Calculated properties

Task: estimate the HSE06 (relaxed in HSE06) result for a self-trapped hole center in the peroxide configuration (q = +2) in a low-density (5.24 g/cm³) a-InGaZnO4 model (on atoms within a few Å of an O site at the top of the valence band, originally bonded to Ga at 1.81 Å, Zn at 1.93 Å, Zn at 1.95 Å, Fermi level at the conduction band minimum, against the perfect film) (remark: a learned potential made the glass; not checked against measurements, and a related check on crystals missed; one site in one model).
Answer: defect formation energy, q = +2 4.05 eV